Simulation summary

When trigonal MnTe2V (P-3m1, trigonal) is calculated with r2SCAN, the magnetization M is 0.00 Bohr magnetons per atom.
When rhombohedral AsCu3S3 (R3c, rhombohedral) is calculated with r2SCAN, the formation energy per atom is -0.22 eV per atom. In the lab, AsCu3S3 (phase not stated) shows a formation enthalpy of -163.9 kJ/mol (298 K, EMF).
We ran r2SCAN on cubic AlInSc2 (Fm-3m, cubic) and found that its density is 4.62 g cm⁻³, its ΔE vs. competing phases is 54 meV atom⁻¹, its energy of cohesion is 3.97 eV per atom and its DOS at the Fermi level is 0.46 per eV per atom.
We ran r2SCAN on Na2FeGeS4 (I-42m) and found that its atomic volume is 20.3 Å³/atom.
When rhombohedral CsNbCl6 (cesium hexachloroniobate(V)) (R-3m, rhombohedral) is calculated with r2SCAN+rVV10, the density is 3.11 g cm⁻³, the ΔE vs. competing phases is 18 meV atom⁻¹ and the energy of cohesion is 3.77 eV per atom.
When LiPd2ScTe2 (P-4m2) is calculated with r2SCAN, the density is 6.80 g cm⁻³ and the energy of cohesion is 4.05 eV per atom.
We ran r2SCAN on cubic CoLuSb (F-43m, cubic) and found that its density is 9.65 g cm⁻³, its ΔE vs. competing phases is 239 meV atom⁻¹, its energy of cohesion is 4.44 eV per atom and its DOS at the Fermi level is 0.94 per eV per atom.
When Mn2FeOF5 (P-421m) (element: Mn) is calculated with r2SCAN+U+V, the mean r2SCAN linear-response U is 5.37 eV and the average metal–ligand intersite Hubbard V from linear response (r2SCAN) is 1.19 eV.
When cubic GeLi2Mn (Fm-3m, cubic) is calculated with PBE, the magnetization M is 1.05 Bohr magnetons per atom.
When monoclinic O8Te3 (C2, monoclinic) is calculated with r2SCAN, the ΔE vs. competing phases is 16 meV atom⁻¹.
We ran PBE on tetragonal Ni2Sb2ZnZr (P-4m2, tetragonal) and found that its magnetization M is 0.00 Bohr magnetons per atom.
We ran r2SCAN on tetragonal Nb4Ti (I4/m, tetragonal) and found that its calculated band gap Eg is 0.00 eV.